With DFT-r2SCAN, we obtain for tetragonal EuOs2P2 in I4/mmm a bare conduction-electron plasma energy E_p of 3.66 eV, a minimum unscreened plasma energy over polarizations of 3.53 eV, a ħω of the lowest plasmon of 19.51 eV, an opaque-surface solar absorptance α_sol of 53 %, a visible transmittance T_vis at a film thickness of 10 nm of 38 % and a hyperbolic bandwidth of 0.00 eV.
With DFT-r2SCAN, we obtain for YPd2Zn10 in Fmmm a bare conduction-electron plasma energy E_p of 5.51 eV, a minimum unscreened plasma energy over polarizations of 5.33 eV, a ħω of the lowest plasmon of 12.20 eV, a localized surface plasmon resonance quality factor −ε_1/ε_2 at 633 nm of 1.0, an opaque-surface solar absorptance α_sol of 27 % and a visible transmittance T_vis at a film thickness of 10 nm of 32 %.